Computed values

TiSi2 [Fddd], Br_{i} migration, Br on Si site at equilibrium with that atom displaced, a ≤ b ≤ c setting, along the slowest direction [010]
functional: RPBE + harmonic transition-state theory on rescaled r2SCAN geometries and vibrations
remark: not checked against measurements; the small cell strains the saddle, raising its energy; most of the impurity would be trapped at vacancies, so a measured diffusivity would be lower
base-10 logarithm of the diffusivity D (m²/s) at 100 °C: -35.9
base-10 logarithm of the diffusivity D (m²/s) at 400 °C: -23.2
base-10 logarithm of the diffusivity D (m²/s) at 800 °C: -17.3
effective activation energy of diffusivity, −kB d(ln D)/d(1/T), at 400 °C: 2.11 eV
log₁₀[D₀/(m² s⁻¹)] at 400 °C: -7.4

monoclinic HfO2(010) between TiN(001) electrodes with 3.7 more O per nm², Ti atom (bonded to 1 O at 1.96 Å and 5 N at 2.07 to 2.16 Å; 2.0 Å from the defect's centre; in the electrode's outer plane) at an O vacancy (2.0 Å into the monoclinic HfO2(010) from the electrode's outer plane) in a stack
functional: r2SCAN ΔSCF
remark: atoms' shifts narrowly missed their lab check; one small model of the interface; includes a wider rearrangement of the stack; atoms move off their sites; the defect has rebonded away from its first site
Ti 2p3/2 binding energy relative to the Fermi level, calibrated to one measured line: 455.53 eV
Ti 2p binding energy shift with respect to the average peak position within the electrode without the defect: 0.57 eV